Computed values

At the r²SCAN level, an O atom (bonded to 2 In and 1 Ga at 1.80 to 2.16 Å) in low-density a-InGaZnO4 model with ρ = 5.53 g·cm⁻³ (defect-free, quenched sample 5) (remark: such values missed their lab check; a learned potential made the glass) shows a ¹⁷O quadrupole coupling C_Q (eQV_zz/h) of 4.95 MHz and an asymmetry parameter η of the electric field gradient tensor of 0.73.